r2SCAN gives Mg4Ni6Ge2O12(AsO4) (Cm) a magnetization M of 0.10 μ_B/atom.
r2SCAN+rVV10 gives Dy9S8F11 (C2/m) a shear modulus μ of 65 GPa and a Young's modulus of elasticity of 165 GPa.
r2SCAN+rVV10 predicts that Bi4Ba3KO12 (P-42m) has a ΔEf of -1.90 eV per atom.
r2SCAN+rVV10 gives BaLi2GeTe4 (I-42m) a cell volume per atom of 31.7 Å³/atom.
PBEsol gives VTiC2 (I4_1/amd) a bulk modulus B0 of 298 GPa.
r2SCAN, from the Fermi surface gives Ru3Ti4 (I4/mmm) a mean plasma energy ħω_p of 3.94 eV.
r2SCAN gives Ag3Pd2Hf (P4/mmm) a r2SCAN square-wire resistivity ρ (w = 8 nm, T = 300 K) of 19.4 μΩ·cm.
Meep, on r2SCAN gives BeCuSi3 (P3m1) (gap: HSE06, wavelength: 365, period: 100, width: 30, height: 150) an extinction ratio of the wire grid at 365 nm of 37.8 dB and a WGP transmission T (λ = 365 nm) of 53 %.
r2SCAN gives NiCoFe2 (P2/m) a bulk modulus B0 of 191 GPa.
AMSET without the carriers' screening of phonons (r2SCAN's bands fitted to HSE06's, with spin-orbit coupling) predicts that TiCu3NaSe4 (P-43m) (temperature: 300, bands: hse06, carriers: electrons, doping: 19) has a Seebeck coefficient calculated with AMSET at 300 K and an electron concentration of 10¹⁹ cm⁻³ of -492 μV K⁻¹, a maximum n-type power factor at 300 K (AMSET) of 16.0 μW/(cm K²), an AMSET-calculated best-axis power factor (PF) at 300 K, maximized over electron concentration of 16.0 μW/(cm K²), an AMSET n-type PF_best/PF_worst at 300 K and the optimal doping for the best axis of 1.0 and a maximum n-type thermoelectric figure of merit at 300 K for an assumed κL of 0.37.
r2SCAN predicts that AlBe2Pt(100) surface (Fm-3m) has a specific surface energy of 1.09 J/m^2.
r2SCAN predicts that Mg2YSi2 (P4/mmm) has a ΔEf of -0.43 eV per atom.
HSE06 gives CuAc2SbSe5 (Pnma) a calculated lowest direct bandgap of 1.40 eV.
r2SCAN gives L12 Mn3Sb (Pm-3m) a cell volume per atom of 16.3 Å³/atom.
r2SCAN predicts that Nb3YO6 (R32) has a density ρ of 6.02 g/cm3, an E_compound − E_competing phases of -23 meV/atom and an energy of cohesion of 7.03 eV per atom.
Meep, on r2SCAN with the gap of G₀W₀@r2SCAN gives Ca3Zn4ON4 (R-3m) (gap: G0W0, wavelength: 193, period: 100, width: 30, height: 150) an extinction ratio of the wire grid at 193 nm of 41.9 dB and a WGP transmission T (λ = 193 nm) of 26 %.